Computed values

formula	space group	case	method	remark	result
sinoite (disilicon dinitride oxide)	-	B_Si–P_Si center, charge -1, spin 1/2, about C1 symmetry, nucleus: N with 1 B at 1.59 Å, 1 P at 1.68 Å and 1 Si at 1.74 Å, 1.68 Å from the atom with the most spin	r²SCAN on HSE06 geometries	this charge is never the stable one	¹⁴N quadrupole coupling constant e²qQ/h -2.13 MHz; spin density integrated over the atom's Voronoi cell 0.120 electrons
non-crystalline In–Ga–Zn oxide with [In]:[Ga]:[Zn] = 2:3:1	-	Zn atom (bonded to 4 O; to 5 O without the defect; 3.64 Å from the defect) at interstitial H (charge -1; as a hydroxyl; nearest metals In at 2.6 Å, Ga at 2.6 Å, In at 2.7 Å, Ga at 2.8 Å and In at 2.8 Å)	DFT (r2SCAN)	such values missed their lab check; a learned potential made the glass; metals trap two of the electrons, and in HSE06 such forms are almost never as stable as charge +1; includes a lasting rearrangement of the glass	electric quadrupole interaction constant C_Q(⁶⁷Zn) -25.7 MHz; η (EFG) 0.72
Si3H8(ads) → SiH3SiH2SiH2(ads) + H(ads) on Si-terminated Mo3Si(110), PF3-precovered at 3.7 nm⁻²	-	1.35 nm² cell	harmonic transition-state theory on r²SCAN+rVV10//rev-vdW-DF2	the same calculation in rev-vdW-DF2 missed its lab check on clean surfaces' barriers; the layer rearranges into a higher form than its reference, and a lower one may exist	log10 k_fwd (s⁻¹) at 200 °C 12.1; log10 k_fwd (s⁻¹) at 300 °C 12.3; log10 k_fwd (s⁻¹) at 400 °C 12.5; log10 of the reverse rate constant in s⁻¹ at 300 °C, per site at unit coverages 9.2; common logarithm of the reaction probability per surface collision from the gas phase at 300 °C, layer blocking not included 0.0
ordered Hf0.5Zr0.5O2	Pc	F_O–N_O center, polar orthorhombic phase, Hf and Zr in alternate (001) planes, charge +1, spin 1/2, on the O site with 1 Hf and 2 Zr at a mean 2.11 Å and the O site with 2 Hf and 1 Zr at a mean 2.11 Å, about C1 symmetry, nucleus: N with 2 Hf at 2.11 to 2.17 Å and 1 Zr at 2.22 Å, part of the defect and with the most spin	hybrid DFT (HSE06)	this charge is never the stable one	a_iso(¹⁴N) 19.4 MHz; ¹⁴N dipolar HFCC A_dip (A∥ = A_iso + 2A_dip) 37.2 MHz; ¹⁴N quadrupole coupling constant e²qQ/h 5.90 MHz; quadrupole asymmetry parameter 0.17; spin density integrated over the atom's Voronoi cell 0.845 electrons; site-projected net spin of s character (PAW sphere) 0.017 electrons
(0001)-oriented β-Si3N4 with 6.0 NH2 and 6.0 NH surface species per nm²	-	band of the Si-N stretch of NH2 bonded to Si (mixed with the motion of the slab's own bonds; 6 modes per cell) at the reacting site before the step N-MoF5* + NH3 → N-MoF4(NH2)* + HF (earlier: MoF6 binds at N-H and loses F as HF; one surface proton had also moved), 1.5 nm² cell	r²SCAN+rVV10	-	mean length of the bonds involved in the stretch 1.713 Å; longitudinal interatomic force constant (Cartesian IFC) of the bond 21.9 eV/Å²
non-crystalline In–Ga–Zn oxide with [In]:[Ga]:[Zn] = 1:1:2	-	Zn atom (bonded to 4 O; 3.77 Å from the defect) at an O vacancy with one H 3.7 Å away (charge -1; as H on metal; the missing O was bonded to 2 Ga and 1 Zn; the metals nearest to the vacant site are Zn at 1.4 Å, In at 1.9 Å, Zn at 2.3 Å, Ga at 3.0 Å and Zn at 3.3 Å)	DFT (r2SCAN)	such values missed their lab check; a learned potential made the glass; metals trap two of the electrons, and in HSE06 such forms are almost never as stable as charge +1	electric quadrupole interaction constant C_Q(⁶⁷Zn) 24.7 MHz; η (EFG) 0.57
amorphous Ga-Zn mixed oxide with a molar Ga-to-Zn ratio of 2:1	-	Zn atom (neighbours O at 1.89, 1.91 and 1.92 Å; nearest metal Zn at 3.05 Å; 2.2 Å from the defect) at an O vacancy (charge +2; the missing O was bonded to 2 Ga and 1 Zn; nearest metals Zn at 2.2 Å, Ga at 2.7 Å, Ga at 3.3 Å, Ga at 3.5 Å and Zn at 3.5 Å)	LAK on r²SCAN geometries	such values missed their lab check; a learned potential made the glass	electric quadrupole interaction constant C_Q(⁶⁷Zn) 48.4 MHz; η (EFG) 0.14
wurtzite aluminum nitride	P6_3mc	Si_Al–Zr_Al center, charge +1, spin 1/2, about C1 symmetry, nucleus: Si with 4 N at 1.73 to 1.79 Å, part of the defect, 3.25 Å from the atom with the most spin	r²SCAN on HSE06 geometries	-	spin density integrated over the atom's Voronoi cell 0.014 electrons
the reaction CH3CH(CH3)OH* → CH3CH(CH2)OH* + H* on Rh(111) precovered with 1.9 (EtCp) per nm²	-	1.57 nm² cell	r²SCAN+rVV10//rev-vdW-DF2	the same calculation in rev-vdW-DF2 missed its lab check on clean surfaces' barriers; the slab's lower magnetic state isn't used; it binds differently on the clean surface; the clean surface's cell may differ in width	ΔEa,app (covered − clean), with gas-phase reference states 0.35 eV
ZnInGaO4	R3m	V on Zn's site, ordered model, charge +1, 2 unpaired electrons, no free-carrier scattering, 1e20 defects/cm³, 300 K, relaxation-time approximation	r²SCAN + T-matrix and Boltzmann transport	this method missed its lab check on dopants that give free carriers; the defect's scattering is probably a little low; leaves out scattering by the defect's spin or reorientation; the real, disordered material conducts heat much less well	frequency below which phonons carry 50% of the heat 1.7 THz; Λph at 50% cumulative κph 180 nm
amorphous In-Ga mixed oxide with a molar In-to-Ga ratio of 3:1	-	O atom (bonded to 2 In and 1 Ga; 2.61 Å from the defect) at an O vacancy (charge +2; the missing O was bonded to 2 In and 2 Ga; nearest metals Ga at 2.3 Å, In at 2.3 Å, Ga at 2.4 Å, In at 2.6 Å and Ga at 3.4 Å)	DFT (r2SCAN)	not checked against measurements; a learned potential made the glass; includes a lasting rearrangement of the glass; without the cell's charged background, about 0.2 eV higher per unit of positive charge; with the core hole its sign may differ	O 1s binding energy shift without final-state effects, relative to the O average in the defect-free film 0.34 eV; defect-induced initial-state shift in the O 1s binding energy of the same atom 0.43 eV
interstitial oxygen close to the interface of a-HfO2 on 1L WS2	-	0.3 Å into the monolayer WS2 from interface 1, bonded to 3 Hf at charge +1, bonded to 3 Hf at charge -2	HSE06+D3(BJ)	one site in one model; its depth differs with its charge; this method missed its lab check	isotropic hyperfine coupling constant A_iso of the 17O nucleus with the most spin density, charge state -1 -49.5 MHz
hexagonal lanthanum oxide	-	Al_La–Y_La center, charge +1, spin 1/2, about C1 symmetry, nucleus: La with 7 O at 2.33 to 3.17 Å, 3.17 Å from the atom with the most spin	PBEsol on HSE06 geometries	a lower, rearranged state exists	spin density integrated over the atom's Voronoi cell 0.000 electrons
amorphous In-Ga oxide (In:Ga = 1:2)	-	O atom (bonded to 1 In and 2 Ga; 2.99 Å from the defect) at an O vacancy holding one H (charge +1; as H on metal; the missing O was bonded to 1 In and 2 Ga; nearest metals Ga at 1.7 Å, In at 2.0 Å, Ga at 2.6 Å, Ga at 3.3 Å and In at 3.4 Å)	HSE06 on r²SCAN geometries	such values missed their lab check; a learned potential made the glass	¹⁷O quadrupole coupling constant (C_Q) 5.75 MHz
reaction HiPr-amd* → iPr-amd* + H* on Al/Cu-terminated η2-CuAl(001) (axes b < c < a)	-	HiPr-amd: N,N'-diisopropylacetamidine, iPr-amd: N,N'-diisopropylacetamidinate	harmonic transition-state theory on optB88-vdW//rev-vdW-DF2	the same calculation in rev-vdW-DF2 missed its lab check on barriers; the barrier may be far too high, as the path may not begin at the reactant's lowest pose	log10 k_fwd (s⁻¹) at 200 °C 4.3; log10 k_fwd (s⁻¹) at 300 °C 6.1; log10 k_fwd (s⁻¹) at 400 °C 7.3; log10 of the reverse rate constant in s⁻¹ at 300 °C, per site at unit coverages 0.0; log10 of the probability of reaction per surface impingement from the gas at 300 °C 0.0
polar orthorhombic (Pca21) HfO2 with C on 1.56% of the anion sites and compensating vacancies on 1.56% of the O sites	-	stress-free, Hf32CO62 cell, uniform polarization reversal with the polar and spacer layers swapping roles	DFT-PBEsol	not checked against measurements; another path to the same state is lower	energy barrier to polarisation reversal, ΔEb 92.0 meV per formula unit
amorphous In-Ga mixed oxide with a molar In-to-Ga ratio of 1:5	-	O atom (neighbours Ga at 1.81 Å (which has 4 O), Ga at 1.91 Å (4 O), Ga at 2.01 Å (6 O); 3.63 Å from the defect) at an O vacancy (charge 0; the missing O was bonded to 3 Ga; nearest metals Ga at 1.4 Å, Ga at 1.8 Å, Ga at 2.2 Å, Ga at 3.4 Å and Ga at 3.4 Å), 1 eV broadening, energy scale calibrated to ZnO's measured peak	r²SCAN with half a core hole	not checked against measurements; a learned potential made the glass	X-ray absorption cross-section σ at O K-edge peak 1 of 3 1.17 Mb; O K-edge absorption cross section at the 2nd of 3 peaks 1.46 Mb; O K-edge absorption cross section at the 3rd of 3 peaks 0.81 Mb
non-crystalline In–Ga–Zn oxide with [In]:[Ga]:[Zn] = 2:1:1	-	Ga atom (bonded to 4 O; 2.45 Å from the defect) at interstitial H (charge +1; as a hydroxyl; nearest metals Ga at 2.4 Å, Ga at 2.6 Å, Ga at 2.8 Å, In at 3.1 Å and Zn at 3.1 Å)	LAK on r²SCAN geometries	such values missed their lab check; a learned potential made the glass	⁷¹Ga quadrupole coupling constant (C_Q) -24.9 MHz
alpha-alumina	-	La_Al–Y_Al center, charge +2, spin 1, about C1 symmetry, nucleus: La with 10 O at 2.14 to 2.97 Å, part of the defect, 4.21 Å from the atom with the most spin	PBEsol on HSE06 geometries	the isotropic part lacks core polarization	isotropic part of the ¹³⁹La hyperfine tensor 24.0 MHz; anisotropic ¹³⁹La hyperfine coupling constant b (A∥ = a + 2b) 23.7 MHz
H/Ge(111) at a coverage of one H on every top-layer Ge atom	-	etch step (*Ge)GeH2F → *GeF + GeH2(g) (GeH2 leaving), 1.25 nm² cell	r²SCAN+rVV10	-	length of the newly formed Ge–F bond in the product 1.77 Å
non-crystalline In–Ga–Zn oxide with [In]:[Ga]:[Zn] = 3:2:1	-	In atom (with a share of the trapped electrons; neighbours O at 2.08, 2.13 and 2.18 Å; nearest metal In at 2.95 Å; 4.0 Å from the defect) at an O vacancy holding one H (charge -1; as H on metal; the missing O was bonded to 2 In, 1 Ga and 1 Zn; nearest metals Ga at 1.9 Å, Zn at 2.1 Å, In at 2.2 Å, In at 2.4 Å and In at 3.6 Å)	HSE06 on r²SCAN geometries	such values missed their lab check, which had only other elements; a learned potential made the glass; it may ionize in a larger cell; metals trap two of the electrons, and in HSE06 such forms are almost never as stable as charge +1	¹¹⁵In nuclear quadrupole coupling constant (C_Q) -207 MHz; η (EFG) 0.78
α-cristobalite SiO2(101) surface with 4.9 single silanol groups per nm²	-	Al atom (in a molecule with no bond to the surface; bonded to 3 H and N) of intact adsorbed AlH3(NMe3), coverage 0.61 per nm²	r²SCAN on r²SCAN+rVV10 geometries	-	Bader charge on Al in the ground state 2.23 e; net Bader charge of the core-ionized aluminum atom, core-hole charge included 2.24 e; adsorbate Bader electron gain in the core-hole state (overstates charge transfer) 0.10
wurtzite gallium nitride	P6_3mc	In_Ga–Mg_Ga center, charge 0, spin 1/2, about C1 symmetry, nucleus: Ga with 4 N at 1.91 to 1.96 Å, 1.91 Å from the atom with the most spin, the 2nd highest in isotropic coupling's size of 3 such	hybrid DFT (HSE06)	may not be the lowest state of this charge; the cell is far too small for this state; sensitive to the k-mesh	⁶⁹Ga quadrupolar coupling constant CQ -12.4 MHz; quadrupole asymmetry parameter 0.10; spin density integrated over the atom's Voronoi cell -0.003 electrons; site-projected net spin of s character (PAW sphere) -0.002 electrons; l = 1 component of the spin population in the atom's PAW sphere -0.003 electrons; d-projected spin magnetization within the atom's PAW sphere 0.003 electrons
MnCl2 (10-14)	-	reaction Mn* + Cl* + H2(g) → MnH* + HCl(g) at a top Mn atom (originally bonded to 5 Cl), 1.58 nm² cell	r²SCAN+rVV10	not checked against measurements	ligand uptake energy (negative = exothermic) 2.04 eV